crystal & symmetry & system & theory & nearest-neighbor Mo–O distance [Å] & spring constant for stretching between molybdenum and the closest oxygen atom [eV/Å²] & distance between Mo and its 2nd closest neighboring O atom [Å] & Mo–O stretching force constant for the 2nd nearest O atom [eV/Å²] & interatomic distance r(Mo–O) to the 3rd closest O atom [Å] & Mo–O stretching force constant for the 3rd nearest O atom [eV/Å²] \\
\hline
monoclinic HfO$_{2}$ & No. 14 & Mo$_{\mathrm{Hf}}$ defect, in the q = +2 charge state & HSE06 & 1.81 & 16.9 & 1.86 & 11.0 & 1.94 & 7.4 \\